{"formula": "Ba₂CuOsO₆ (barium copper osmium oxide)", "sg": "I4/m, tetragonal", "case": "(001) plane strained biaxially by -1.5%", "xc": "DFT-PBEsol", "lattice strain Δd/d0 of the (001) planes [%]": 3.150}
{"formula": "NaLiRaSnSe₄", "sg": "I-4, tetragonal", "case": "(001) plane strained biaxially by -1.6%", "xc": "DFT-HSE06", "lattice strain Δd/d0 of the (001) planes [%]": 1.809}
{"formula": "Cs₂CrClBr₅", "sg": "I4mm, tetragonal", "case": "(001) plane strained biaxially by +2.4%", "xc": "DFT-r2SCAN", "lattice strain Δd/d0 of the (001) planes [%]": -3.123}
{"formula": "Ga2Se2Te", "sg": "I41md", "case": "-0.75% biaxial strain in the (001) plane", "xc": "DFT-HSE06", "lattice strain Δd/d0 of the (001) planes [%]": 0.389}
{"formula": "Fe3Pt12Al", "sg": "P4/mmm", "case": "+1.5% biaxial strain in the (001) plane", "xc": "DFT-PBEsol", "lattice strain Δd/d0 of the (001) planes [%]": -1.792}
{"formula": "ordered LaIr₂Ge₀.₅Si₁.₅", "sg": "P-4m2, tetragonal", "case": "(001) plane strained biaxially by -2.4%", "xc": "DFT-r2SCAN", "lattice strain Δd/d0 of the (001) planes [%]": 2.493}
{"formula": "Au₅Al intermetallic", "sg": "P4/mmm, tetragonal", "case": "(001) plane strained biaxially by +1.6%", "xc": "DFT-r2SCAN", "lattice strain Δd/d0 of the (001) planes [%]": -1.634}
{"formula": "Sr₃Sc₂O₇ (strontium scandium oxide)", "sg": "I4/mmm, tetragonal", "case": "(001) plane strained biaxially by +1.5%", "xc": "DFT-r2SCAN", "lattice strain Δd/d0 of the (001) planes [%]": -0.833}
{"formula": "Ca2AuCu4As3", "sg": "P-4m2", "case": "-1.2% biaxial strain in the (001) plane", "xc": "DFT-r2SCAN", "lattice strain Δd/d0 of the (001) planes [%]": 1.264}
{"formula": "Fe5Co2Ni", "sg": "I4/mmm", "case": "+2% biaxial strain in the (001) plane", "xc": "DFT-r2SCAN", "lattice strain Δd/d0 of the (001) planes [%]": -1.919}
{"formula": "GdScSi (gadolinium scandium silicide)", "sg": "I4/mmm, tetragonal", "case": "(001) plane strained biaxially by +1.5%", "xc": "DFT-PBEsol", "lattice strain Δd/d0 of the (001) planes [%]": -0.690}
{"formula": "Sr2CaRuO6", "sg": "I4/m", "case": "-0.8% biaxial strain in the (001) plane", "xc": "DFT-r2SCAN", "lattice strain Δd/d0 of the (001) planes [%]": 0.556}
{"formula": "GdCoPb5", "sg": "P4/mmm", "case": "-1% biaxial strain in the (001) plane", "xc": "DFT-PBEsol", "lattice strain Δd/d0 of the (001) planes [%]": 0.994}
{"formula": "CdSiN₂", "sg": "I-42d, tetragonal", "case": "(001) plane strained biaxially by -2.4%", "xc": "DFT-HSE06", "lattice strain Δd/d0 of the (001) planes [%]": 3.212}
{"formula": "Mo₈Cr intermetallic", "sg": "I4/mmm, tetragonal", "case": "(001) plane strained biaxially by +1%", "xc": "DFT-r2SCAN", "lattice strain Δd/d0 of the (001) planes [%]": -0.601}
{"formula": "Cs₂MnF₅ (cesium manganese fluoride)", "sg": "P4/mmm, tetragonal", "case": "(001) plane strained biaxially by +1%", "xc": "DFT-PBEsol", "remark": "not the ground state", "lattice strain Δd/d0 of the (001) planes [%]": -0.459}
{"formula": "AlGaTe2", "sg": "P4/nmm", "case": "-1% biaxial strain in the (001) plane", "xc": "DFT-r2SCAN", "lattice strain Δd/d0 of the (001) planes [%]": 0.448}
{"formula": "LaNiAs₂ (lanthanum nickel arsenide)", "sg": "P4/nmm, tetragonal", "case": "(001) plane strained biaxially by +2%", "xc": "DFT-r2SCAN", "lattice strain Δd/d0 of the (001) planes [%]": -2.655}
{"formula": "ScAg₅As (scandium silver arsenide)", "sg": "P4/mmm, tetragonal", "case": "(001) plane strained biaxially by +2%", "xc": "DFT-r2SCAN", "lattice strain Δd/d0 of the (001) planes [%]": -2.850}
{"formula": "NbMoCr2N2", "sg": "P4mm", "case": "-1% biaxial strain in the (001) plane", "xc": "DFT-r2SCAN", "lattice strain Δd/d0 of the (001) planes [%]": 0.553}
{"formula": "BeCd₄S₅ (beryllium cadmium sulfide)", "sg": "I-4, tetragonal", "case": "(001) plane strained biaxially by +1.5%", "xc": "DFT-HSE06", "lattice strain Δd/d0 of the (001) planes [%]": -1.928}
{"formula": "LaBiS", "sg": "P4/nmm", "case": "-0.8% biaxial strain in the (001) plane", "xc": "DFT-r2SCAN", "lattice strain Δd/d0 of the (001) planes [%]": 0.292}
{"formula": "D023 MnPd3", "sg": "I4/mmm", "case": "-1.5% biaxial strain in the (001) plane", "xc": "DFT-r2SCAN", "lattice strain Δd/d0 of the (001) planes [%]": 2.171}
{"formula": "In₂AlSe₄ (indium aluminum selenide)", "sg": "I-4, tetragonal", "case": "(001) plane strained biaxially by +0.75%", "xc": "DFT-r2SCAN", "lattice strain Δd/d0 of the (001) planes [%]": -1.286}